Compound  Symmetry  System  Functional  Mean nearest-neighbor separation [angstrom]  Average distance from the Ge site to its 5 nearest neighbors [angstrom]
GeWO5  Pm  on the lattice of SnWO5  GGA-PBE  1.848  2.031